When Zr<sub>2</sub>InN MAX phase is calculated with PET-OMAD-S (machine-learned potential), the lowest q = 0 optical phonon frequency ν<sub>opt</sub> (minus sign if imaginary) is 58.39 cm⁻¹.
We ran optPBE-vdW on NbNi<sub>3</sub> (#221) and found that its lowest q = 0 optical phonon frequency ν<sub>opt</sub> (minus sign if imaginary) is 153.7 cm⁻¹.
When MgZn<sub>4</sub>Se<sub>3</sub>Te<sub>2</sub> (#8) (+2% biaxial strain in the (001) plane, other dimensions held) is calculated with PBEsol, the lowest q = 0 optical phonon frequency ν<sub>opt</sub> (minus sign if imaginary) is 49.08 cm⁻¹.
We ran PBEsol on ZrTi2MoGe2 (P4mm) and found that its lowest q = 0 optical phonon frequency ν<sub>opt</sub> (minus sign if imaginary) is 96.18 cm⁻¹, its ab-plane electron-phonon resistivity at room temperature is 21.30 μΩ cm, its c-axis resistivity due to electron-phonon scattering at room temperature is 59.34 μΩ cm, its total EPC strength λ is 0.321 and its mean free path l<sub>e</sub> of conduction electrons at room temperature is 5.261 nm.